DFT results

Within MACE-MPA-0 (machine-learned potential), hexagonal Al3 C5 Ta3 [#194] (uniaxial strain ∥ [1-100]: +1%) is found to have an energy relative to the unstrained structure of 1.304 meV atom⁻¹ and a uniaxial normal stress (compression negative) of 3.696 GPa.
rhombohedral Sb1 Sc1 Se2 Te1 [#160] (uniaxial strain ∥ [1-100]: +1.5%) was studied in HSEsol, where its computed min. direct gap equals 0.712 eV.
trigonal Hg2 S3 Te1 Zn2 [#156] was studied in DFT-PBE, where its length of lattice vector a equals 4.132 Å, its unit-cell parameter c equals 13.90 Å, its crystallographic density D_x equals 6.108 g/cc, its average nearest-neighbour interatomic distance equals 2.497 Å, its minimum first-shell distance around Zn equals 2.367 Å and its longest Zn–neighbour distance in the first coordination sphere equals 2.675 Å.
Within EAM (force field), orthorhombic Co1 Fe3 Ni8 [#47] (ε_biax = -0.75% in the (100) plane) is found to have a mean atomic volume of 11.1 Å³ per atom.
trigonal S1 Se3 Te2 Zn6 [#156] (at a pressure of 1.5 GPa) was studied in DFT-PBE, where its mean atomic volume equals 24.2 Å³ per atom.
Within r2SCAN+rVV10, orthorhombic Ag1 Co2 Cu1 Nb2 [#51] (+1.5% shear deformation between [100] and [010]) is found to have a computed energy gap of 0.00 eV.
monoclinic Hf2 Se4 Te2 Zr1 [#12] (ε_biax = +4.5% in the (100) plane) was studied in PBE+D3(BJ), where its longest Se–neighbour distance in the first coordination sphere equals 2.725 Å and its lattice strain Δd/d_0 of the (100) planes equals -1.657 %.
Within DFT-r2SCAN, SnSiO4 [P321] is found to have an electron effective mass m* of 0.53 mₑ.